PBEsol run on ζ-Cu₁₀Sn₃ (P6₃/m, hexagonal) finished: density = 9.27 g/cm³, energy above competing phases = 19 meV/atom, states at Fermi level = 0.23 per eV per atom; vs experimental value: Cu10Sn3 (ζ-bronze, P63): density 8.95 g/cm³ (directly measured density)
r2SCAN run on ScRh₂Cd (Fm3̄m, cubic) finished: shear modulus = 60 GPa, Young's modulus = 160 GPa
the study of adsorption in HSE06 (starting from r2SCAN's structures) run on Cu₅Al (P6̄2m, hexagonal), (0001) surface finished: adsorption energy of S by HSE06 = -1.159 eV
HSE06 run on Mg₄ZnO₅ (I4/m, tetragonal) finished: calculated least direct gap = 5.72 eV
r2SCAN run on Ti₄P₃ (I4̄3d, cubic) finished: bulk modulus = 158 GPa
r2SCAN run on Zr₃CN₂ (P3̄m1, trigonal) finished: volume = 12.4 Å³ per atom
r2SCAN run on Ca₂Mn₂Ni₁₅ (R3̄m, rhombohedral) finished: magnetic moment = 0.86 μB per atom
GW (G0W0@r2SCAN) run on Ca2Ga2O5 (Ima2), start: r²SCAN finished: calculated band gap = 4.79 eV